Compound	Symmetry	Theory	Result
SrMg11Al	C2/m	DFT-r2SCAN	single-crystal elastic constant C46 -0.6 GPa
monoclinic CdCu2SiSe2S2	C2	DFT-r2SCAN	single-crystal elastic constant C46 -0.7 GPa
monoclinic GaAgBa2S4	P2_1/c	r2SCAN+rVV10	single-crystal elastic constant C44 12.0 GPa; single-crystal elastic constant C55 33.4 GPa; single-crystal elastic constant C66 21.1 GPa; single-crystal elastic constant C15 -2.0 GPa; single-crystal elastic constant C25 -1.5 GPa; single-crystal elastic constant C35 -0.6 GPa
Y4Ga2O	P21/m	DFT-r2SCAN	single-crystal elastic constant C46 -6.4 GPa
orthorhombic Rh3Sm2Ge5	Ibam	DFT-r2SCAN	single-crystal elastic constant C44 75.0 GPa; single-crystal elastic constant C55 33.1 GPa; single-crystal elastic constant C66 68.7 GPa
hexagonal Al3IrY3Ge2	P-62m	DFT-r2SCAN	single-crystal elastic constant C11 171 GPa; single-crystal elastic constant C12 53.8 GPa; single-crystal elastic constant C13 66.6 GPa; single-crystal elastic constant C33 217 GPa; single-crystal elastic constant C44 101 GPa
monoclinic Al4Au2Zr3	C2/m	DFT-r2SCAN	single-crystal elastic constant C44 85.0 GPa; single-crystal elastic constant C55 49.5 GPa; single-crystal elastic constant C66 79.0 GPa; single-crystal elastic constant C15 -18.5 GPa; single-crystal elastic constant C25 5.6 GPa; single-crystal elastic constant C35 -28.4 GPa
orthorhombic Sn6CuLa2	Amm2	DFT-r2SCAN	single-crystal elastic constant C44 42.3 GPa; single-crystal elastic constant C55 39.1 GPa; single-crystal elastic constant C66 49.6 GPa
Ti10Si3Sb3	P-62m	DFT-r2SCAN	single-crystal elastic constant C11 216 GPa; single-crystal elastic constant C12 133 GPa; single-crystal elastic constant C13 53.1 GPa; single-crystal elastic constant C33 253 GPa; single-crystal elastic constant C44 41.1 GPa
Ag3Sn	P63/mmc	DFT-r2SCAN	single-crystal elastic constant C11 114 GPa; single-crystal elastic constant C12 74.1 GPa; single-crystal elastic constant C13 73.6 GPa; single-crystal elastic constant C33 130 GPa; single-crystal elastic constant C44 28.7 GPa
Tl(HF)2(AsF6)F2	P21/c	r2SCAN+rVV10	single-crystal elastic constant C11 35.8 GPa; single-crystal elastic constant C12 25.3 GPa; single-crystal elastic constant C13 19.6 GPa; single-crystal elastic constant C22 24.8 GPa; single-crystal elastic constant C23 21.0 GPa; single-crystal elastic constant C33 57.1 GPa
Na3LaBi2S6	C2/m	DFT-r2SCAN	single-crystal elastic constant C11 93.0 GPa; single-crystal elastic constant C12 29.1 GPa; single-crystal elastic constant C13 24.6 GPa; single-crystal elastic constant C22 92.8 GPa; single-crystal elastic constant C23 24.6 GPa; single-crystal elastic constant C33 58.3 GPa
fergusonite-type NbEuO4	-	DFT-r2SCAN	single-crystal elastic constant C11 215 GPa; single-crystal elastic constant C12 68.0 GPa; single-crystal elastic constant C13 130 GPa; single-crystal elastic constant C22 207 GPa; single-crystal elastic constant C23 88.8 GPa; single-crystal elastic constant C33 255 GPa
orthorhombic PdIrRhTa	Pmmm	DFT-r2SCAN	single-crystal elastic constant C44 169 GPa; single-crystal elastic constant C55 178 GPa; single-crystal elastic constant C66 180 GPa
FeRh6Pt	P4/mmm	DFT-r2SCAN	single-crystal elastic constant C11 471 GPa; single-crystal elastic constant C12 126 GPa; single-crystal elastic constant C13 197 GPa; single-crystal elastic constant C33 381 GPa; single-crystal elastic constant C44 167 GPa; single-crystal elastic constant C66 89.8 GPa
orthorhombic Ca3Si4	Immm	DFT-r2SCAN	single-crystal elastic constant C11 145 GPa; single-crystal elastic constant C12 32.0 GPa; single-crystal elastic constant C13 35.0 GPa; single-crystal elastic constant C22 94.6 GPa; single-crystal elastic constant C23 28.3 GPa; single-crystal elastic constant C33 131 GPa